DFT results

PET-OMat-S (machine-learned potential) predicts that Co5Pt6Cu (space group Cmmm, No. 65) has a shear modulus (Hill average) of 90.48 GPa, a Young's modulus (Hill average) of 231.5 GPa, a Poisson's ratio (Hill average) of 0.279, a longitudinal speed of sound in a polycrystal of 4.349 km/s, a transverse speed of sound in a polycrystal of 2.407 km/s and an elastic Debye temperature of 334.9 K. PBEsol predicts that Lu6Al2N (space group Fm-3m, No. 225) has a formation energy of -0.59 eV per atom.